Crystal	Symmetry	Theory	Electronic density of states near the Fermi level (within about 0.4 eV) [states/eV per atom]
Ag4AuCuSn6	R-3	r²SCAN	0.358